Computed values

crystal; space group; system; functional; mean fractional linewidth ⟨Γ/ω⟩ at T = 600 K from the r2SCAN+U phonon Boltzmann equation [%]; κC/(κP + κC) at T = 600 K (r2SCAN+U phonon BTE) [%]
tetragonal CrNbO₄ (chromium niobate); I4₁md, tetragonal; temperature: 600; Boltzmann equation in r2SCAN+U; 4.89; 17.28
orthorhombic AlBeCrO₄; Pnma, orthorhombic; temperature: 600; Boltzmann equation in r2SCAN+U; 1.24; 5.21
AlCrMgO₄ spinel; Imma, orthorhombic; temperature: 600; Boltzmann equation in r2SCAN+U; 1.38; 4.28
LaCr3O6; Cmcm; temperature: 600; Boltzmann equation in r2SCAN+U; 1.42; 3.73
CmVO4; P21/c; temperature: 600; Boltzmann equation in r2SCAN+U; 6.73; 40.75